Formula	System	Method	Remark	Result
interstitial C at the asymmetric 22° grain boundary (10 -9 -1 7)/(5 -11 6 7) in hcp Ru	site ranked 31 of 101 from the most stable by a learned potential, 0.84 solute atoms per nm²	LAK + Landauer transport	the same calculation in r2SCAN missed its lab check on pure metals' clean boundaries; the solute changed the boundary's structure	specific resistance added to the clean boundary's -0.013 fΩ m²; specific resistance 0.651 fΩ m²; mean electron reflection probability (incident from the (10 -9 -1 7) grain) 50.3 %; mean electron reflection probability (incident from the (5 -11 6 7) grain) 51.5 %; Landauer conductance per area 0.7821 ×10¹⁵ S/m²
N-doped Σ13 (431)[-111] symmetric tilt grain boundary of bcc Mo	interstitial, 0.99 solute atoms/nm²	PBEsol + Landauer transport	the same calculation in r2SCAN missed its lab check on pure metals' clean boundaries; may not be converged	specific resistance added to the clean boundary's 0.017 fΩ m²; specific resistance 0.788 fΩ m²; mean electron reflection probability 49.2 %; Landauer conductance per area 0.6240 ×10¹⁵ S/m²
Ni at the Σ5 (310)[001] symmetric tilt grain boundary in fcc Rh	taking the place of rhodium atoms, 4.38 solute atoms per square nanometre	LDA + Landauer transport	the same calculation in r2SCAN missed its lab check on pure metals' clean boundaries; the functionals differ widely on the added resistance; what a magnetic solute adds depends strongly on the functional; the functionals differ on the solute's moment; may not be converged; its magnetic state is unsure	specific resistance added to the clean boundary's -0.040 fΩ m²; specific resistance 0.502 fΩ m²; mean electron reflection probability 54.2 %; Landauer conductance per area 1.079 ×10¹⁵ S/m²
carbon incorporated interstitially at the asymmetric Σ75 (3 -4 0)/(2 -11 10) interface between CsCl-type NiAl grains misoriented by 52.2°	stability rank 14 (of 108 sites, from the most stable down) by ML interatomic potential, 0.81 solute atoms per nm² of area	PBEsol + Landauer transport	the same calculation in r2SCAN missed its lab check on pure metals' clean boundaries; may depend on the cell's size; may not be converged	specific resistance added to the clean boundary's 0.043 fΩ m²; specific resistance 0.732 fΩ m²; mean electron reflection probability (incident from the (3 -4 0) grain) 42.9 %; mean electron reflection probability (incident from the (2 -11 10) grain) 43.3 %; Landauer conductance per area 0.5885 ×10¹⁵ S/m²
H at the Σ3 (112)[1-10] symmetric tilt grain boundary in fcc Cu	interstitial, 6.39 solute atoms per nm²	PBEsol + Landauer transport	the same calculation in r2SCAN missed its lab check on pure metals' clean boundaries; the solute changed the boundary's structure; may not be converged	specific resistance added to the clean boundary's 0.158 fΩ m²; specific resistance 0.262 fΩ m²; mean electron reflection probability 22.8 %; Landauer conductance per area 0.8714 ×10¹⁵ S/m²
Al-on-Ru point defect in the 52.2° asymmetric (3 -4 0)//(2 -11 10) Σ75 grain boundary of RuAl (CsCl structure)	antisite coverage 5.99 atoms/nm², most stable arrangement identified	PBEsol + Landauer transport	the same calculation in r2SCAN missed its lab check on pure metals' clean boundaries; includes any change in the boundary's own structure; a lower structure may exist; may depend on the cell's size; may not be converged	specific resistance added to the clean boundary's 1.34 fΩ m²